{"compound": "Cu2GeS4Sr", "space_group": "C2", "method": "r2SCAN", "bulk modulus [GPa]": 45}
{"compound": "TaZn2", "space_group": "P63/mmc", "method": "r2SCAN", "remark": "metallic, and in good metals electrons carry most of the heat", "bulk over shear modulus": 1.61, "longitudinal sound speed [km/s]": 5.10, "transverse sound speed [km/s]": 2.97, "mean sound speed [km/s]": 3.30, "Debye temperature [K]": 402, "minimum lattice thermal conductivity [W/(m K)]": 1.0}
{"compound": "AsIn3Se3", "space_group": "Cm", "method": "HSE06", "calculated band gap [eV]": 0.91}
{"compound": "AgAsLa", "space_group": "P63/mmc", "method": "r2SCAN", "calculated band gap [eV]": 0.00}
{"compound": "Cd2(BO3)(OH)·H2O", "space_group": "P1", "method": "r2SCAN", "hole mass (at 6° from [110]) [m_e]": 1.4, "hole mass (at 8° from [1−10]) [m_e]": 4.7, "hole mass (at 2° from the normal to the ab plane) [m_e]": 29}
{"compound": "InGa2", "space_group": "I4/mmm", "method": "r2SCAN", "electrons per atom (filled shells, In 5s)": 1.2, "band centre from the Fermi level (filled shells, In 5s) [eV]": -4.57, "electrons per atom (filled shells, In 5p)": 1.7, "band centre from the Fermi level (filled shells, In 5p) [eV]": -4.12, "electrons per atom (filled shells, Ga 4s)": 1.3, "band centre from the Fermi level (filled shells, Ga 4s) [eV]": -5.09}
{"compound": "Au3Ba8Rh", "space_group": "C222", "method": "r2SCAN", "calculated band gap with spin-orbit coupling [eV]": 0.00}
{"compound": "Mn4SbSe8", "space_group": "R-3m", "method": "r2SCAN", "net moment [μB/atom]": 1.15}